Calculations on a Zn atom (bonded to 5 O; 3.98 Å from the defect) at interstitial H (charge -1; as a hydroxyl; nearest metals In at 2.5 Å, Ga at 2.6 Å, Ga at 2.7 Å, In at 2.8 Å and Ga at 2.9 Å) in InGaZnO4 in the amorphous state with HSE06 on r2SCAN geometries (remark: such values missed their lab check; a learned potential made the glass; metals trap two of the electrons, and in HSE06 such forms are almost never as stable as charge +1; the sign means little, as η is near 1) yield a QCC C_Q for Zn-67 of -41.4 MHz.